DFT results

transition-state theory on rev-vdW-DF2//r2SCAN+rVV10 gives the ligand transfer F* + Al(CH3)3 → CH3* + AlF(CH3)2, which hands CH3 to a top Al atom (originally bonded to 2 O and 2 F) on F-terminated α-Al₂O₃(0001) (10.2 F/nm²) (1.37 nm² slab cell) (remark: r2SCAN+rVV10 missed its lab check on barriers; a higher saddle may lie on the way; the products lie above the transition state; the saddle may be that of another motion; the starting site has a lower form) a lg(k/s⁻¹) at 150 °C, reactant already adsorbed of 11.6, a lg(k/s⁻¹) at 250 °C, reactant already adsorbed of 11.8 and a lg(k/s⁻¹) at 350 °C, reactant already adsorbed of 12.0.
transition-state theory on r2SCAN+rVV10 gives the reaction SiH2* → Si* + H2(g) (elimination from an adsorbed fragment; the group's H leaves with one of its own H atoms) bridging the two atoms of one dimer (Si and Si) on hydrogen-passivated (2×1) reconstruction of the silicon (001) surface, outside the reaction site (in-plane supercell area 2.36 nm²) (remark: not checked against measurements; a higher saddle may lie on the way) a common logarithm of the reaction rate constant over the barrier (s⁻¹) at T = 400 °C of 0.4, a common logarithm of the reaction rate constant over the barrier (s⁻¹) at T = 600 °C of 3.6, a common logarithm of the reaction rate constant over the barrier (s⁻¹) at T = 800 °C of 5.6 and a common logarithm of the reaction rate constant over the barrier (s⁻¹) at T = 1000 °C of 7.0.
transition-state theory on r2SCAN+rVV10 predicts that the reaction H* + H* → H2(g) (recombinative desorption) at the two atoms of one dimer (Si-H and Ge-H) on otherwise clean Si₀.₅Ge₀.₅(001)-(2×1) strained to the Si lattice constant (−2.0%) (in-plane supercell area 2.36 nm²) (remark: this method missed its lab check on barriers; a higher saddle may lie on the way; one random arrangement of the alloy; other bonds change too; the reference surface relaxed to a lower form; the surface rearranged as it relaxed) has a common logarithm of the reaction rate constant over the barrier (s⁻¹) at T = 400 °C of -1.6, a common logarithm of the reaction rate constant over the barrier (s⁻¹) at T = 600 °C of 1.9, a common logarithm of the reaction rate constant over the barrier (s⁻¹) at T = 800 °C of 4.1 and a common logarithm of the reaction rate constant over the barrier (s⁻¹) at T = 1000 °C of 5.6.
transition-state theory on HSE06-D3(BJ)//r2SCAN+rVV10 gives the reaction O-H* + (O)2MoCl3* → (O)3MoCl2* + HCl (later ligand exchange; following O-H* + MoCl5 → O-MoCl4* + HCl and then O-H* + O-MoCl4* → (O)2MoCl3* + HCl; the grafted Mo is bonded to two O of the surface) on amorphous SiO₂ with 4.1 OH groups per square nanometer (in-plane supercell area 1.45 nm²) (remark: r2SCAN+rVV10 missed its lab check on barriers; one patch of a glass that a learned potential made; the products lie above the transition state) a common logarithm of the reaction rate constant over the barrier (s⁻¹) at T = 100 °C of -0.4, a common logarithm of the reaction rate constant over the barrier (s⁻¹) at T = 200 °C of 2.1, a common logarithm of the reaction rate constant over the barrier (s⁻¹) at T = 300 °C of 3.7 and a common logarithm of the reaction rate constant over the barrier (s⁻¹) at T = 400 °C of 4.9.
transition-state theory on r2SCAN+rVV10 gives the reaction N-Si(SiCl3)Cl2* + NH3 → N-Si(SiCl3)Cl(NH2)* + HCl (co-reactant's ligand exchange; following N-H* + Si2Cl6 → N-Si(SiCl3)Cl2* + HCl; the grafted Si is bonded to one NH of the surface; SiCl3 = trichlorosilyl) on β-Si₃N₄(0001) surface with 6.0 NH₂/nm² and 6.0 NH/nm² (in-plane supercell area 1.50 nm²) (remark: this method missed its lab check on barriers; the products lie above the transition state; the saddle may be that of another motion) a common logarithm of the rate constant in s⁻¹ for the adsorbed reactant to cross the barrier at 300 °C of 8.6 and a common logarithm of the rate constant in s⁻¹ for the adsorbed reactant to cross the barrier at 400 °C of 9.5.
transition-state theory on ωB97M-V//r2SCAN+rVV10 predicts that the reaction SiHCl3(g) → SiHCl2* + Cl* (dissociative adsorption; SiHCl2 goes to the C atom and Cl to the Si atom) at the two atoms of one dimer (bare Si and bare C) on otherwise H-covered Si(001)-2×1 (2.36 nm² cell) (remark: r2SCAN+rVV10 missed its lab check on barriers) has a common logarithm of the rate constant in s⁻¹ for the adsorbed reactant to cross the barrier at 800 °C of 11.0 and a common logarithm of the rate constant in s⁻¹ for the adsorbed reactant to cross the barrier at 1000 °C of 11.1.
transition-state theory on r2SCAN+rVV10 gives the reaction Ru(EtCp)2 → C14H17Ru* + H* (dissociative adsorption) on Ru(0001) with an ordered (2×2) adlayer of hcp-site O at θ = 1/4 (in-plane supercell area 1.01 nm²) (remark: this method missed its lab check on barriers) a common logarithm of the rate constant in s⁻¹ for the adsorbed reactant to cross the barrier at 100 °C of 1.1, a common logarithm of the rate constant in s⁻¹ for the adsorbed reactant to cross the barrier at 200 °C of 3.5, a common logarithm of the rate constant in s⁻¹ for the adsorbed reactant to cross the barrier at 300 °C of 5.0 and a common logarithm of the rate constant in s⁻¹ for the adsorbed reactant to cross the barrier at 400 °C of 6.1.
transition-state theory on r2SCAN+rVV10 gives the reaction SiH3CH3(g) → SiH2CH3* + H* (dissociative adsorption) at the two atoms of one dimer (bare Si and bare Si) on clean Si(001)-2×1, with one As atom in the nearest like top site that isn't bonded to the site (2.36 nm² cell) (remark: this method missed its lab check on barriers) a common logarithm of the rate constant in s⁻¹ for the adsorbed reactant to cross the barrier at 800 °C of 11.0 and a common logarithm of the rate constant in s⁻¹ for the adsorbed reactant to cross the barrier at 1000 °C of 11.1.
transition-state theory on r2SCAN+rVV10 gives the etch step *IrF3 + *F → IrF4(g) (the Ir is an adatom, and takes F from the terrace) on Ir(111) with 8.8 F per nm² on its terrace (1.02 nm² cell) (remark: not checked against measurements; the products lie above the transition state) a log10(k [s⁻¹]) of the activated step at 25 °C of -1.8, a log10(k [s⁻¹]) of the activated step at 250 °C of 4.5 and a log10(k [s⁻¹]) of the activated step at 600 °C of 7.8.
transition-state theory on HSE06-D3(BJ)//r2SCAN+rVV10 with a CCSD(T) cluster correction predicts that the reaction Si2H6(g) → SiH3* + SiH3* (dissociative adsorption; SiH3 goes to the Si atom and SiH3 to the Sn atom) at the two atoms of one dimer (bare Si and bare Sn) on otherwise H-covered Si(001)-2×1 (2.36 nm² cell) (remark: r2SCAN+rVV10 missed its lab check on barriers; one fragment hasn't reached its own site) has a common logarithm of the rate constant in s⁻¹ for the adsorbed reactant to cross the barrier at 800 °C of 9.7 and a common logarithm of the rate constant in s⁻¹ for the adsorbed reactant to cross the barrier at 1000 °C of 10.1.
transition-state theory on rev-vdW-DF2//r2SCAN+rVV10 predicts that the reaction NH2* + H* → NH3(g) (recombinative desorption) at two neighbouring top atoms (B-NH2 and Ga-H) on H-terminated GaN(0001) apart from the reaction site (H coverage of 3/4 monolayer, surface supercell of 1.05 nm²) (remark: r2SCAN+rVV10 missed its lab check on barriers; the products lie above the transition state; the reference surface relaxed to a lower form) has a common logarithm of the reaction rate constant over the barrier (s⁻¹) at T = 700 °C of 6.7, a common logarithm of the reaction rate constant over the barrier (s⁻¹) at T = 900 °C of 7.8 and a common logarithm of the reaction rate constant over the barrier (s⁻¹) at T = 1100 °C of 8.5.
transition-state theory on rev-vdW-DF2//r2SCAN+rVV10 predicts that the ligand transfer Cl* + Zn(C2H5)2 → C2H5* + ZnCl(C2H5), which hands C2H5 to a top Cu atom (originally bonded to 4 Cl) on CuCl₂(001) (1.67 nm² slab cell) (remark: r2SCAN+rVV10 missed its lab check on barriers; a barrierless path may exist; a higher saddle may lie on the way; a lower magnetic state may exist; a spin crossing wasn't calculated; its electronic state is in doubt; the products lie above the transition state) has a lg(k/s⁻¹) at 150 °C, reactant already adsorbed of -0.2, a lg(k/s⁻¹) at 250 °C, reactant already adsorbed of 2.3 and a lg(k/s⁻¹) at 350 °C, reactant already adsorbed of 3.9.